Computed values

crystal  symmetry  system  functional  remark  result
SnGe4SiN8  C2/m  +2.4% biaxial strain in the (010) plane, other dimensions held  PBE  -  harmonic mean of the directional hole effective masses 0.789 m_0; E<sub>strain</sub> 17.62 meV atom⁻¹; ⟨σ<sub>∥</sub>⟩ (tension positive) 11.17 GPa
monoclinic TaNb<sub>3</sub>N<sub>4</sub>  C2  50% unlike-species pairs, C2 ordering  PBE  -  electronic DOS in a window of about ±0.4 eV centered on the Fermi energy 0.109 states/eV per atom
cubic Ca<sub>3</sub>GeS  Pm-3m  -  LDA  -  ΔH<sub>f</sub> -1.0 eV atom⁻¹
cubic Mn<sub>4</sub>SnN<sub>4</sub>  P-43m  in the Cu<sub>4</sub>SnN<sub>4</sub> lattice  PBEsol  doubtful  electronic DOS in a window of about ±0.2 eV centered on the Fermi energy 0.657 states/eV per atom; spin polarisation near the Fermi level 30.65 %; largest local magnetic moment (spin contribution) 2.555 μB